Computed values

amorphous 1:1:2 indium-gallium-zinc oxide, In atom (with a share of the trapped electrons; neighbours O at 2.16, 2.18, 2.19 and 2.38 Å; nearest metal In at 2.86 Å; 2.07 Å from the defect) at an O vacancy holding one H (charge -1; as H on metal; the missing O was bonded to 1 In, 1 Ga and 2 Zn; nearest metals In at 1.7 Å, In at 2.1 Å, Zn at 2.2 Å, Ga at 2.7 Å and Zn at 3.2 Å) by r2SCAN meta-GGA (remark: such values missed their lab check, which had only other elements; a learned potential made the glass; metals trap two of the electrons, and in HSE06 such forms are almost never as stable as charge +1; includes a lasting rearrangement of the glass) => quadrupole coupling C_Q of ¹¹⁵In -252 MHz, field-gradient asymmetry η 0.73
amorphous 3:1:1 indium-gallium-zinc oxide, In atom (bonded to 6 O; 3.50 Å from the defect) at an O vacancy (charge 0; the missing O was bonded to 3 In and 1 Ga; nearest metals Ga at 1.6 Å, In at 1.8 Å, In at 2.4 Å, In at 2.7 Å and In at 3.4 Å) by HSE06 on r2SCAN geometries (remark: such values missed their lab check, which had only other elements; a learned potential made the glass) => quadrupole coupling C_Q of ¹¹⁵In -263 MHz
amorphous In-Ga-Zn oxide (In:Ga:Zn = 2:1:2), In atom (neighbours O at 2.05, 2.19, 2.21, 2.31 and 2.49 Å; H at 1.84 Å; nearest metal In at 2.94 Å; 1.84 Å from the defect) at an O vacancy holding one H (charge -1; as H on metal; the missing O was bonded to 2 In and 2 Zn; nearest metals In at 2.2 Å, In at 2.2 Å, Zn at 2.5 Å, Zn at 2.9 Å and Zn at 3.0 Å) by HSE06 on r2SCAN geometries (remark: such values missed their lab check, which had only other elements; a learned potential made the glass; it may ionize in a larger cell; metals trap two of the electrons, and in HSE06 such forms are almost never as stable as charge +1; includes a lasting rearrangement of the glass) => quadrupole coupling C_Q of ¹¹⁵In -376 MHz, field-gradient asymmetry η 0.43
In-Zn-O in the amorphous phase (In:Zn at. ratio 1:2), In atom (bonded to 6 O; 3.49 Å from the defect) at an O vacancy (charge 0; the missing O was bonded to 2 In and 2 Zn; nearest metals In at 1.5 Å, Zn at 1.9 Å, In at 2.6 Å, Zn at 3.0 Å and Zn at 3.0 Å) by LAK on r2SCAN geometries (remark: such values missed their lab check, which had only other elements; a learned potential made the glass; the sign means little, as η is near 1) => quadrupole coupling C_Q of ¹¹⁵In 117 MHz
amorphous In-Ga-Zn oxide (In:Ga:Zn = 2:1:1), In atom (bonded to 6 O at 2.15 to 2.27 Å), defect-free, quenched sample 7 by r2SCAN meta-GGA (remark: such values missed their lab check, which had only other elements; a learned potential made the glass) => quadrupole coupling C_Q of ¹¹⁵In -141 MHz, field-gradient asymmetry η 0.49
In-Ga-O in the amorphous phase (In:Ga at. ratio 1:2), In atom (bonded to 6 O; to 5 O without the defect; 4.00 Å from the defect) at interstitial H (charge -1; as a hydroxyl; nearest metals In at 2.6 Å, In at 2.8 Å, Ga at 2.9 Å, Ga at 3.0 Å and Ga at 3.4 Å) by LAK on r2SCAN geometries (remark: such values missed their lab check, which had only other elements; a learned potential made the glass; metals trap two of the electrons, and in HSE06 such forms are almost never as stable as charge +1) => quadrupole coupling C_Q of ¹¹⁵In -230 MHz
amorphous In-Zn oxide (In:Zn = 1:3), In atom (bonded to 5 O and 1 H; to 5 O without the defect; 2.20 Å from the defect) at interstitial H (charge -1; as H on metal; nearest metals Zn at 1.6 Å, Zn at 1.8 Å, In at 2.2 Å, Zn at 2.6 Å and Zn at 3.4 Å) by HSE06 on r2SCAN geometries (remark: such values missed their lab check, which had only other elements; a learned potential made the glass; usually not the lowest form at this charge; includes a lasting rearrangement of the glass; the sign means little, as η is near 1) => quadrupole coupling C_Q of ¹¹⁵In 166 MHz
amorphous InGaZnO4 (cooled at 3 K/ps), In atom (bonded to 4 O; to 5 O without the defect; 3.23 Å from the defect) at an O vacancy (charge +2; the missing O was bonded to 1 In, 1 Ga and 1 Zn; nearest metals Zn at 2.3 Å, Zn at 2.8 Å, Ga at 3.0 Å, Ga at 3.0 Å and In at 3.2 Å) by r2SCAN meta-GGA (remark: such values missed their lab check, which had only other elements; a learned potential made the glass) => quadrupole coupling C_Q of ¹¹⁵In -329 MHz, field-gradient asymmetry η 0.57
amorphous 3:2:1 indium-gallium-zinc oxide, In atom (bonded to 6 O; 3.05 Å from the defect) at interstitial H (charge +1; as a hydroxyl; nearest metals Ga at 2.4 Å, In at 2.6 Å, Zn at 2.6 Å, Ga at 2.8 Å and In at 3.1 Å) by LAK on r2SCAN geometries (remark: such values missed their lab check, which had only other elements; a learned potential made the glass) => quadrupole coupling C_Q of ¹¹⁵In -146 MHz
amorphous 3:1:2 indium-gallium-zinc oxide, In atom (bonded to 5 O at 2.08 to 2.29 Å), defect-free, quenched sample 1 by r2SCAN with semicore states (remark: such values missed their lab check, which had only other elements; a learned potential made the glass) => quadrupole coupling C_Q of ¹¹⁵In 275 MHz
In2O3 (amorphous), In atom (neighbours O at 2.11, 2.12, 2.17, 2.20, 2.25 and 2.54 Å; nearest metal In at 3.21 Å; 2.58 Å from the defect) at interstitial H (charge +1; as a hydroxyl; nearest metals In at 2.6 Å, In at 2.6 Å, In at 2.6 Å, In at 3.1 Å and In at 3.5 Å) by r2SCAN meta-GGA (remark: such values missed their lab check, which had only other elements; a learned potential made the glass) => quadrupole coupling C_Q of ¹¹⁵In 215 MHz, field-gradient asymmetry η 0.69
In-Ga-O in the amorphous phase (In:Ga at. ratio 3:1), In atom (bonded to 6 O; 3.80 Å from the defect) at interstitial H (charge +1; as a hydroxyl; nearest metals Ga at 2.4 Å, In at 2.5 Å, Ga at 2.5 Å, In at 2.6 Å and In at 3.3 Å) by LAK on r2SCAN geometries (remark: such values missed their lab check, which had only other elements; a learned potential made the glass) => quadrupole coupling C_Q of ¹¹⁵In -244 MHz
In-Ga-O in the amorphous phase (In:Ga at. ratio 1:1), In atom (bonded to 5 O; 2.32 Å from the defect) at an O vacancy (charge +2; the missing O was bonded to 3 In; nearest metals In at 1.9 Å, In at 2.3 Å, In at 2.4 Å, In at 3.1 Å and Ga at 3.2 Å) by LAK on r2SCAN geometries (remark: such values missed their lab check, which had only other elements; a learned potential made the glass) => quadrupole coupling C_Q of ¹¹⁵In 172 MHz
In-Ga-O in the amorphous phase (In:Ga at. ratio 2:1), In atom (bonded to 6 O; 3.35 Å from the defect) at interstitial H (charge -1; as H on metal; nearest metals Ga at 1.8 Å, In at 1.8 Å, In at 2.9 Å, Ga at 3.0 Å and Ga at 3.3 Å) by LAK on r2SCAN geometries (remark: such values missed their lab check, which had only other elements; a learned potential made the glass; usually not the lowest form at this charge) => quadrupole coupling C_Q of ¹¹⁵In 184 MHz
amorphous In-Ga-Zn oxide (In:Ga:Zn = 10:1:1), In atom (bonded to 6 O; 3.73 Å from the defect) at interstitial H (charge +1; as a hydroxyl; nearest metals In at 2.6 Å, In at 2.6 Å, In at 3.0 Å, In at 3.1 Å and In at 3.2 Å) by LAK on r2SCAN geometries (remark: such values missed their lab check, which had only other elements; a learned potential made the glass; includes a lasting rearrangement of the glass) => quadrupole coupling C_Q of ¹¹⁵In 226 MHz
amorphous 2:1:3 indium-gallium-zinc oxide, In atom (bonded to 5 O and 1 H; to 5 O without the defect; 2.07 Å from the defect) at an O vacancy holding two H (charge 0; as two H on metals; the missing O was bonded to 1 In and 2 Zn; nearest metals Zn at 2.2 Å, In at 2.2 Å, Zn at 2.4 Å, In at 2.9 Å and Zn at 3.2 Å) by LAK on r2SCAN geometries (remark: such values missed their lab check, which had only other elements; a learned potential made the glass) => quadrupole coupling C_Q of ¹¹⁵In -194 MHz